{"compound": "TiMoNiAl", "space_group": "F-43m", "method": "r²SCAN", "lowest optical phonon at the zone centre (negative if imaginary) [cm⁻¹]": 186.2}
{"compound": "zinc aluminum selenide", "space_group": "P-42m", "system": "ε = +1.5% along [110], all other strain components zero", "method": "PBEsol", "lowest optical phonon at the zone centre (negative if imaginary) [cm⁻¹]": 77.50, "mean electronic relative permittivity": 6.616, "long-wavelength refractive index (mean over directions)": 2.572}
{"compound": "Ba2Sc2O5", "space_group": "C2/m", "system": "using the Ba2In2O5 cell parameters", "method": "r²SCAN", "lowest optical phonon at the zone centre (negative if imaginary) [cm⁻¹]": 80.75, "mean electronic relative permittivity": 3.813, "long-wavelength refractive index (mean over directions)": 1.953}
{"compound": "MgPt5", "space_group": "Cmmm", "method": "r²SCAN", "lowest optical phonon at the zone centre (negative if imaginary) [cm⁻¹]": 89.15}
{"compound": "Cd3Mg5S6Se2", "space_group": "P3m1", "method": "PBEsol", "lowest optical phonon at the zone centre (negative if imaginary) [cm⁻¹]": 22.32}
{"compound": "Pb2MgSnSe4", "space_group": "P2/m", "system": "[010] axis strained uniaxially by +1.5%", "method": "r²SCAN", "lowest optical phonon at the zone centre (negative if imaginary) [cm⁻¹]": 27.84}
{"compound": "Mo2AuC", "space_group": "R3m", "method": "HSE06", "lowest optical phonon at the zone centre (negative if imaginary) [cm⁻¹]": 79.52}
{"compound": "ScIrGa2", "space_group": "Cmcm", "system": "-3% uniaxial strain along [010]", "method": "r²SCAN", "lowest optical phonon at the zone centre (negative if imaginary) [cm⁻¹]": 76.54}
{"compound": "AgNiZn2", "space_group": "P4/mmm", "system": "using the RhNiZn2 cell parameters", "method": "PET-OMat-S (machine-learned potential)", "lowest optical phonon at the zone centre (negative if imaginary) [cm⁻¹]": 52.36}
{"compound": "GaAl4PSb4", "space_group": "R3m", "method": "r²SCAN", "lowest optical phonon at the zone centre (negative if imaginary) [cm⁻¹]": 39.21}
{"compound": "Sr2ZnIn3", "space_group": "Cm", "method": "MACE-MPA-0 (machine-learned potential)", "lowest optical phonon at the zone centre (negative if imaginary) [cm⁻¹]": 53.99}
{"compound": "magnesium orthosilicate", "space_group": "Cmc21", "method": "PBEsol", "lowest optical phonon at the zone centre (negative if imaginary) [cm⁻¹]": 99.15, "mean electronic relative permittivity": 3.324, "long-wavelength refractive index (mean over directions)": 1.823, "measured": "Mg2SiO4 (orthorhombic, Pnma): refractive index = 1.65 (at 589 nm)"}